Computed values

formula & case & theory & remark & result \\
\hline
non-crystalline HfO$_2$ carrying 6.7 OH per nm² of surface & Hf atom (in C6H18HfN3; bonded to 3 N, and to 2 O of the surface) of the adsorbed product of the step O-H* + Hf(NMe2)4 → O-Hf(NMe2)3* + HNMe2, adsorption density 0.84 nm⁻² & PBEsol ΔSCF on r2SCAN+rVV10 geometries & its lab check passed, but had no case like this; one small patch, and a learned potential made the glass; the product may have lower forms; less sure for a transition metal in a compound & core-level Hf 4f7/2 binding-energy shift (relative to the substrate's own line) -0.51 eV \\
HF adsorbed on Al-terminated Al3Ti(110) & - & detailed balance with unit sticking on rev-vdW-DF2 & this method missed its lab check on binding energies & log10 of the desorption rate constant in s⁻¹ (200 °C) 10.8; log10 of the desorption rate constant in s⁻¹ (300 °C) 11.2; log10 of the desorption rate constant in s⁻¹ (400 °C) 11.4 \\
reaction of Ti(N(CH$_3$)$_2$)2Cl$_2$* with Al(C$_2$H$_5$)$_2$* to give Ti(N(CH$_3$)$_2$)2Cl* and Al(C$_2$H$_5$)$_2$Cl* on Al-terminated γ-TiAl(110) & - & harmonic transition-state theory on r2SCAN+rVV10//rev-vdW-DF2 & the same calculation in rev-vdW-DF2 missed its lab check on barriers; the slab's lower magnetic state isn't used; a reactant or product has no intact minimum & log10 of the backward rate constant in s⁻¹ (300 °C, per site at unit coverages) 7.4 \\
hydroxylated m-ZrO$_2$($\bar{1}$11), bridging OH coverage 4.5 nm⁻² & reaction [C4H8O]H* + HfCl4 → [C4H8O]HfCl3* + HCl at a full inhibitor layer of butanal (bound by butanal + H* → C4H9O*; 3.0 per nm²), simulation cell cross-section 1.33 nm² & r2SCAN+rVV10 & not checked against measurements; an unconfirmed saddle & transition-state energy (relative to the separated reactants) -1.26 eV; activation barrier (from the adsorbed state) 0.30 eV \\
SiHCl$_3$ adsorbed on the bare (110) facet of W & undissociated, 0.88 molecules/nm² & r2SCAN+rVV10 & this method missed its lab check; at best metastable, as a reacted form is lower in r2SCAN+rVV10 & adsorption energy (negative if bound) -0.70 eV \\
α-cristobalite SiO2(101) with 4.9 single silanols per nm² & Al atom (in C4H10AlO4; bonded to 2 O, and to 2 O of the surface) of the adsorbed product of the step O-AlMe(OiPr)* + O3 → O-Al(OiPr)(OOOMe)* (earlier: AlMe2(OiPr) monomer binds at O-H and loses Me as CH4), coverage 0.61 per nm² & r2SCAN ΔSCF on r2SCAN+rVV10 geometries & not checked against measurements; the product may have lower forms & core-level Al 2p3/2 binding-energy shift (relative to Al bonded to O and 2 C in gaseous AlMe2(OiPr)) 0.84 eV; initial-state part of the Al 2p3/2 shift (relative to Al bonded to O and 2 C in gaseous AlMe2(OiPr)) 1.37 eV; final-state (screening) part of the Al 2p3/2 shift (relative to Al bonded to O and 2 C in gaseous AlMe2(OiPr)) -0.53 eV \\
the reaction Ru(CH3NC(CH2)NCH3)* → Ru* + CH3NC(CH2)NCH3* on Ru(10-11) & - & rev-vdW-DF2 & this method puts whole depositions too far uphill & reaction energy (each species adsorbed separately) -0.17 eV \\
Rh(111) surface, no adsorbates or surface termination groups & reaction AlHMe2 → AlMe2* + H* (dissociative adsorption), periodic surface cell, 0.99 nm² & RPBE//r2SCAN+rVV10 & not checked against measurements; its electronic state is in doubt; r2SCAN+rVV10's magnetism here may be an artefact & reaction energy (from the separated reactants to the product, at the best site found) -2.03 eV \\
Ta(110) (clean surface) & ordered monolayer of the phosphonic acid C18H39O3P (R-PO(OH)2 → RPO3H* + ½ H2, R = octadecyl), coverage 3.72 molecules nm⁻², 2 per surface cell & BEEF-vdW on rev-vdW-DF2 geometries & not checked against measurements & reaction energy per molecule (from the uncoated surface and the gas, negative if favourable) -3.81 eV; work function of the uncoated surface 5.00 eV \\
pair of C11b MoSi$_2$(110) leads with 2.8 × 10¹⁴ atoms cm⁻² of Cl between them & written bottom/top, parallel close-packed rows & RPBE & the same calculation in r2SCAN missed its lab check; an idealized interface; the parted faces rebuild & work of separation (at the weakest cut) 2.05 J/m² \\
zinc-blende InP & nitrogen–vacancy complex (N$_\text{P}$–V$_\text{P}$), in the lowest-lying minimum on its diffusion path & r²SCAN & a rival form or path lies close; this method missed its lab check & lowest principal value of the elastic dipole (positive if it expands the crystal) (charge +1, Fermi level at the valence band top) -19.0 eV; middle principal value of the elastic dipole (positive if it expands the crystal) (charge +1, Fermi level at the valence band top) -13.3 eV; highest principal value of the elastic dipole (positive if it expands the crystal) (charge +1, Fermi level at the valence band top) -9.0 eV \\
Ca-Hf co-doped wurtzite Al$_{0.75}$Sc$_{0.25}$N with 2.08% Ca and 2.08% Hf on the cation sites & 0 GPa, Al$_{34}$Sc$_{12}$HfCaN$_{48}$ quasirandom supercell, single configuration & HSE06 & not checked against measurements & lattice constant a 3.245 Å; lattice constant c 5.018 Å \\
non-crystalline In–Ga–Zn oxide with [In]:[Ga]:[Zn] = 1:1:4 & Zn atom (bonded to 5 O; 3.94 Å from the defect) at interstitial H (charge -1; as a hydroxyl; nearest metals Zn at 2.2 Å, Zn at 2.4 Å, Zn at 2.4 Å, Ga at 2.6 Å and In at 2.9 Å) & r²SCAN & not checked against measurements; a learned potential made the glass; it may ionize in a larger cell; metals trap two of the electrons, and in HSE06 such forms are almost never as stable as charge +1; without the cell's charged background, about 0.2 eV higher per unit of positive charge; with the core hole its sign may differ & initial-state Zn 1s binding-energy shift (relative to its element's mean in the defect-free film) -0.43 eV; initial-state Zn 1s binding-energy shift (relative to the same atom without the defect) -0.11 eV \\
dissociation of gaseous HfF into Hf and F atoms & - & CCSD(T)//ωB97X-D3(BJ) & not checked against measurements; an atom's spin-orbit lowering may be too small & bond dissociation energy at 0 K 6.94 eV \\
the reaction CO* → C* + O* on Ni(111) & - & r2SCAN+rVV10//rev-vdW-DF2 & not checked against measurements & reaction energy (each species adsorbed separately) 1.05 eV \\
reaction Mo((CH3)3CN)2(N(CH3)2)(NH2)* → Mo((CH3)3CN)2(NH2)* + N(CH3)2* on Mo/N-terminated β-Mo2N(001) & - & RPBE//rev-vdW-DF2 & the program warned about an electronic state & activation barrier from the adsorbed reactant 1.07 eV \\
gaseous LaOF⁻ & doublet, anion of: fluorooxolanthanum & ωB97X-D3(BJ) & the ion may have a lower form & La-O distance 1.962 Å; La-F distance 2.248 Å; F-La-O angle 111 degrees \\
3C-SiC (F-43m) with In on 3.7% of the C sites (1.8×10²¹ cm⁻³) & periodic array of neutral dopants, at the undoped r2SCAN lattice, no spin-orbit coupling & r²SCAN & not checked against measurements & shift of the valence band edge on doping (aligned at the host's cores) -0.253 eV; spectral weight kept by the valence band edge 79 %; share of the valence band edge on In 0.9 %; spin splitting of the valence band edge (minority minus majority) 0.004 eV; shift of the conduction band edge on doping (aligned at the host's cores) 0.022 eV; spectral weight kept by the conduction band edge 89 % \\
H-covered Si(001)-2×1 with rebonded SB steps & reaction Si2H6(g) + H* → Si2H5* + H2(g) (exchange with a surface group; the molecule's Si atom gives one of its own H atoms to the leaving group, and takes the surface's) at a surface Si atom that is rebonded to a step, 4.73 nm² cell & transition-state theory on RPBE//r2SCAN+rVV10 & not checked against measurements & log10 of the rate of crossing the barrier in s⁻¹ (from the gas at 1 Torr, per free site, 400 °C) -13.2; log10 of the rate of crossing the barrier in s⁻¹ (from the gas at 1 Torr, per free site, 600 °C) -9.3; log10 of the rate of crossing the barrier in s⁻¹ (from the gas at 1 Torr, per free site, 800 °C) -6.8; log10 of the rate of crossing the barrier in s⁻¹ (from the gas at 1 Torr, per free site, 1000 °C) -5.0 \\
reaction ScCp3(g) + 3 Al(CH3CH(CH2)CH3)3(g) → Al3Sc(s) + 3 CpH(g) + 3 CH3CH(CH3)CH3(g) + 6 CH3C(CH2)CH3(g) & - & ωB97M-V with measured sublimation enthalpies and rev-vdW-DF2's formation energy of the solid & this method missed its lab check & reaction enthalpy at 298 K 3.89 eV \\
H$_2$* on rutile TiO$_2$(110) fluorinated with 5.2 on-top and 5.2 bridging F per nm² & undissociated, 0.87 molecules/nm² & r2SCAN+rVV10 & the surface is metastable, as it has a lower form & deformation energy of the surface 0.00 eV; deformation energy of the adsorbate 0.00 eV; interaction energy of the deformed adsorbate and surface -0.06 eV; nonlocal dispersion term of the adsorption energy -0.04 eV; zero-point energy change on adsorption 0.04 eV; highest harmonic wavenumber of the adsorbate 4403 cm-1 \\
Ti(HN(CH3)2)(N(CH3)2)CpN adsorbed on N/Ti-terminated TiN(100) & - & RPBE//rev-vdW-DF2 & the same calculation in rev-vdW-DF2 missed its lab check; some starts fell apart, so it may be short-lived & formation energy (against Ti(s), CH4(g), NH3(g) and H2(g)) 10.46 eV \\
the reaction SiH2F* → SiH2* + F* on Si-terminated C49-TiSi2(021) (axes a < c < b) & - & rev-vdW-DF2 & - & F-Si distance in the transition state (breaking bond) 1.80 Å; magnitude of the transition state's imaginary frequency (rigid slab) 117 cm-1; net Bader charge on the adsorbate in the transition state -0.66 e; zero-point correction to the forward barrier -0.03 eV \\
Li-Ti co-doped wurtzite AlN with 8.33% Li and 16.7% Ti on the cation sites & zero external stress, random alloy modelled by one Al$_{36}$Ti$_8$Li$_4$N$_{48}$ SQS, no domain walls & r2SCAN+rVV10 & not checked against measurements & elastic constant C11 334 GPa; elastic constant C12 134 GPa; elastic constant C13 116 GPa; elastic constant C33 258 GPa; elastic constant C44 103 GPa \\
an isolated pair of neutral Se and Mo atoms & lowest electronic state found, head-on collision, by centre-of-mass energy & scalar-relativistic r2SCAN & not checked against measurements & distance of closest approach (at 1000 eV) 0.626 Å; distance of closest approach (at 3000 eV) 0.4515 Å \\
F on O's site in amorphous In-Ga-Zn oxide (In:Ga:Zn = 2:1:1) & at an O site originally bonded to Ga at 1.87 Å, In at 2.05 Å, In at 2.14 Å, Fermi level at the conduction band minimum, against ½F2 and ½O2 & HSE06 (relaxed in HSE06) & a learned potential made the glass; not checked against measurements; one site in one model & formation energy (charge +1) -0.41 eV \\
electron-impact fragmentation of NbO(NH$_2$)$_2$ gas into the positive ion NbO(NH$_2$)⁺ and the negative ion NH$_2$⁻ & - & PBE0-D3(BJ)//ωB97X-D3(BJ) & not checked against measurements & thermochemical threshold energy at 0 K 10.75 eV \\
gaseous OiPr⁻ & singlet, anion of: isopropoxyl radical & ωB97X-D3(BJ) & - & Hirshfeld charge on each CH3 group -0.15 e; Hirshfeld charge on the CH group -0.12 e; Hirshfeld charge on the O atom -0.57 e \\
SnO$_2$ (P42/mnm) heavily doped with Zr to 1.1×10²¹ cm⁻³ (4.17% substitution of Sn) & neutral dopants in a periodic supercell, undoped r2SCAN lattice parameters, without SOC & HSE06 on r2SCAN geometries & not checked against measurements & band velocity relative to the undoped band's (corrected for the array's band folding, conduction band, at the level that one electron per dopant would reach) 0.96; spectral weight kept by the unfolded band (conduction band, at the level that one electron per dopant would reach) 95 %; share of the band on Zr (conduction band, at the level that one electron per dopant would reach) 0.3 %; share of the band on the replaced atom before doping (conduction band, at the level that one electron per dopant would reach) 2.3 % \\
Ge:C (Fd-3m, [C] = 3.4×10²⁰ cm⁻³, 0.781% of Ge sites) & periodic dopants in charge state q = 0, undoped lattice parameters from r2SCAN, w/o SOC, CB edge taken as E$_c$(L) & r²SCAN & not checked against measurements & number of free carriers per dopant in the host's bands 0.00 \\
Sn-doped GaAs (F-43m, 6.25% of Ga sites substituted, 1.4×10²¹ cm⁻³) & neutral dopants in a periodic supercell, undoped r2SCAN lattice parameters, without SOC & TASK on r2SCAN geometries & the same calculation in HSE06 missed its lab check; the mass is rough, as the band is strongly mixed; the sampled k-points may miss some valleys & optical effective mass of the electrons 0.248 m_e; unscreened plasma energy 2.76 eV \\
the gas-phase reaction Nb(OMe)5 → NbH(OMe)4 + HCHO & - & r2SCAN-D4//PBE0-D3(BJ) & not checked against measurements & reaction enthalpy at 298 K 217.8 kJ/mol \\